Computed values

| Crystal | Case | Method | Remark | Result |
|---|---|---|---|---|
| amorphous HfO2 with 6.7 F atoms/nm² | surface Hf atom (bonded to 7 O, and to F of the adsorbate; 4.5 Å below the adsorbate-free surface's top heavy atom) beside reacted F2 (split into 2 × F (on Hf)), surface coverage 0.84 nm⁻² | PBEsol ΔSCF on r²SCAN+rVV10 geometries | its lab check passed, but had no case like this; one small patch, and a learned potential made the glass; the surface is metastable, as it has a lower form; other products may be lower; less sure for a transition metal in a compound | Hf 4f7/2 binding energy shift relative to the substrate peak 0.13 eV |
| bare (010) β-Ga2O3 | Hf atom (bonded to 4 N, and to 2 O of the surface) of intact adsorbed Hf(NMe2)4, surface coverage 0.73 nm⁻² | r²SCAN ΔSCF on r²SCAN+rVV10 geometries | not checked against measurements; the surface is metastable, as it has a lower form; partly dissociated, with a bond stretched by over 18%; a bond of the surface opens; less sure for a transition metal in a compound | Hf 4f7/2 core-level shift referenced to Hf bound to 4 N in gaseous TDMAH 2.11 eV; ΔE_IS(Hf 4f7/2) relative to Hf bonded to 4 N in gaseous Hf(NMe2)4 3.11 eV; ΔBE_FS of Hf 4f7/2 relative to Hf bonded to 4 N in gaseous Hf(NMe2)4 -1.00 eV |
| bare cubic TaN(100), distorted | Hf atom (bonded to 4 N, and to N of the surface) of intact adsorbed Hf(NEtMe)4, coverage 0.65 per nm² | PBEsol ΔSCF on r²SCAN+rVV10 geometries | not checked against measurements; the thin slab distorts; the surface is metastable, as it has a lower form; the slab is probably too thin, so it may be 0.4 eV off; less sure for a transition metal in a compound | core-level Hf 4f7/2 binding-energy shift (relative to Hf bonded to 4 N in gaseous Hf(NEtMe)4, after adding the adsorbate-free surface's work function) -0.77 eV |